Crystal  Symmetry  System  Functional  Remark  Result
TaMo  Fd-3m  -  DFT (LDA)  -  formation energy per atom -0.10 eV atom⁻¹
corundum-type vanadium trioxide  R-3c  +1.6% uniaxial strain along [0001]  SevenNet-0 (machine-learned potential)  -  lowest ω_opt(Γ) (< 0 if imaginary) 99.23 cm^-1
Ge₅Si₂C  Cmm2  -  GFN1-xTB (tight binding)  -  lowest ω_opt(Γ) (< 0 if imaginary) 54.65 cm^-1
La2SeSCl2  Pmn21  -  DFT-PBEsol  -  mean high-frequency relative permittivity 6.917; long-wavelength refractive index n∞ averaged over polarisation directions 2.630
Sr₂CaPbS₄  P2/m  -  DFT-PBEsol  -  orientationally averaged effective hole mass (harmonic average) 0.579 mₑ; arithmetic mean of the Voigt and Reuss shear moduli 33.96 GPa; Hill Young's modulus EH 84.96 GPa; polycrystalline Poisson's ratio ν (Hill average) 0.251; longitudinal sound speed in the polycrystalline material 4.765 km/s
Mo₄WRu₃  I4/mmm  on the lattice of Ta4WRu3  LDA+SOC  -  density of electronic states g(E) within roughly 0.2 eV on either side of the Fermi level 1.407 states/eV per atom
ZnHg₃S₂Te₂  R3m  -  Stillinger-Weber (force field)  -  lowest ω_opt(Γ) (< 0 if imaginary) 32.26 cm^-1
ZnB₂GeO₆  R-3  -  B3LYP  -  elastic constant C33 227.1 GPa; elastic constant C44 47.68 GPa; polycrystalline Poisson's ratio ν (Hill average) 0.294; longitudinal sound speed in the polycrystalline material 7.658 km/s; polycrystalline shear wave velocity 4.139 km/s; Debye temperature (elastic) 661.2 K
Ca₂Si₃  Immm  -  DFT-HSE06  -  density of electronic states g(E) within roughly 0.2 eV on either side of the Fermi level 0.334 states/eV per atom
HfSn₄S₆Se₄  P3m1  +1.5% biaxial strain in the (0001) plane  HSE06+D3(BJ)  -  computed energy band gap 1.16 eV
CaLaIr  I4mm  -  WC  doubtful  density of electronic states g(E) within roughly 0.2 eV on either side of the Fermi level 0.683 states/eV per atom; mean Fermi velocity ⟨vF⟩ 2.377 10⁵ m/s
In₂AlGaP₂Sb₂  Pm  -  DFT-PBEsol  -  volume per atom 26.8 Å³ per atom